DFT results

r2SCAN's bands with HSE06's correction to the gap (with spin-orbit coupling) gives CuAgAsP3 [P2_1] (temperature: 600, doping: 19) a computed band gap with spin-orbit coupling, negative for an overlap of 1.28 eV.
r2SCAN's bands with HSE06's correction to the gap (with spin-orbit coupling) gives ZnAl2GeN4 [I-4] (temperature: 600, doping: 21) a computed band gap with spin-orbit coupling, negative for an overlap of 4.11 eV.
r2SCAN's bands with HSE06's correction to the gap (with spin-orbit coupling) predicts that Cu4Ge3O8 [R-3m] (temperature: 600, doping: 21) has a computed band gap with spin-orbit coupling, negative for an overlap of 2.03 eV.